First-principles data

DFT-PBEsol run on Al4ZnAg3Ba2 in P-4m2, No. 115, neutral barium monovacancy (V_{Ba}), 40-site supercell finished: mean outward shift of the defect site's first shell of neighbours = -0.065 Å, largest shift of a host atom = 0.277 Å
PET-OMAD-S (machine-learned potential) run on MgTiAu4 in P4/mmm finished: volume = 16.7 Å³ per atom
DFT-PBEsol run on TaCr2MnO8, thin (010)-oriented layer, roughly 10 angstroms thick, using the ordered phase's crystallographic axes, outermost oxygen atoms replaced by selenium finished: mean distance to the nearest neighbour = 1.956 Å, height between the outermost atoms = 10.63 Å, distance from a replaced site to the nearest atom of the rest of the film = 2.423 Å
DFT-r2SCAN run on Cu4Mn3Ge2, thin (10-10)-oriented layer, roughly 12 angstroms thick, using the ordered phase's crystallographic axes, outermost copper atoms replaced by palladium finished: net magnetic moment = 1.26 μB per atom
DFT-r2SCAN run on Ga3InAs4 in P3m1, No. 156, lead substitutional on indium (Pb_{In}), on 1 of 4 sublattice sites finished: substitution energy = 1.53 eV
DFT-HSE06 run on Ba4NaB3N6 in Im-3m, No. 229, yttrium substitutional on barium (Y_{Ba}), on 1 of 16 sublattice sites finished: calculated gap between filled and empty levels = 0.000 eV
DFT-PBEsol run on Mo6Ta5Hf in Immm, No. 71 finished: elastic Debye temperature = 296.1 K
DFT-PBEsol run on Pt2Mg5 in C2/c, No. 15, (001) surface plane, 3.7 Å thick finished: work function = 2.93 eV
DFT-r2SCAN run on alpha-FeBiO3, phosphorus substitutional on iron (P_{Fe}), on 1 of 6 sublattice sites finished: net spin moment of the cell = 3 μB, largest spin moment on one atom = 3.894 μB
DFT-PBEsol run on RhKSe2 in C2/m, No. 12 finished: bulk modulus = 59 GPa
DFT-r2SCAN run on Mn3B2 in P4/mbm, No. 127, neutral boron monovacancy (V_{B}), 40-site supercell (remark: doubtful) finished: net spin moment of the cell = 43.99 μB
DFT-HSE06 run on BiCdRbCl6 in P312, No. 149 finished: formation energy = -1.35 eV per atom
DFT-HSE06 run on Hf2ZrSnSe3S5 in P1 finished: calculated band gap = 0.46 eV
DFT-HSE06 run on Rb5AuO2Te in P4/mmm finished: calculated band gap = 2.35 eV
DFT-HSE06 run on InAl7B2N4As6 in Pm, No. 6 finished: calculated band gap = 0.00 eV
PBEsol+DMFT run on cubic Laves phase Co2Y in Fd-3m, No. 227, hafnium substitutional on yttrium (Hf_{Y}), on 1 of 8 sublattice sites finished: largest lasting moment of a d shell in the paramagnet = 0.386 μB, largest instantaneous moment of a d shell = 1.508 μB
DFT (LDA) run on TiZr2Pb3O9 in Cm, No. 8, silver substitutional on lead (Ag_{Pb}) (7-fold site), on 1 of 9 sublattice sites finished: net spin moment of the cell = 1 μB, largest spin moment on one atom = 0.283 μB
DFT-HSE06 run on 1T-SnSe2 in P-3m1, No. 164, germanium substitutional on selenium (Ge_{Se}), on 1 of 18 sublattice sites (remark: doubtful: it includes the strain energy of another functional's geometry) finished: substitution energy = 3.24 eV
DFT-PBEsol run on V-phase AlSc2Si2 finished: elastic constant C33 = 177.2 GPa, elastic constant C44 = 104.3 GPa, Poisson's ratio (Hill average) = 0.205, longitudinal speed of sound in a polycrystal = 7.965 km/s, transverse speed of sound in a polycrystal = 4.852 km/s, elastic Debye temperature = 620.4 K
HSE12s+SOC run on IrBiSe in P213 finished: calculated band gap = 1.12 eV
TM run on FePdSb4 in P21/c, (010) surface, 9.5 Å film (remark: doubtful: the cells may differ in a second way, such as a distortion that only some of them made, so their differences needn't come from the stated change) finished: density of states within about 0.2 eV of the Fermi level = 0.591 states/eV per atom
MACE-MPA-0+D3(BJ) (machine-learned potential) run on InGeTe in R-3m, No. 166, lead substitutional on indium (Pb_{In}), on 1 of 8 sublattice sites finished: substitution energy = 0.61 eV
DFT-PBEsol run on Ni3Fe2Mn5 in P4/mmm, No. 123 finished: density of states within about 0.2 eV of the Fermi level = 0.959 states/eV per atom, spin polarisation near the Fermi level = 15.60 %, largest spin moment on one atom = 3.382 μB
DFT-r2SCAN run on SnTi2 in P6_3/mmc, No. 194, iron substitutional on tin (Fe_{Sn}), on 1 of 12 sublattice sites finished: lattice constant a = 4.698 Å, lattice constant c = 5.638 Å, mean distance from the doped site to its 11 nearest neighbours = 2.762 Å, change in volume per atom = -1.016 %